Ti3MoCN (space group Imm2), +3% uniaxial strain along [010] by CHGNet 0.3.0 (machine-learned potential) -> E(ε) − E(0) 7.757 meV/atom, σ (uniaxial, tension positive) 6.508 GPa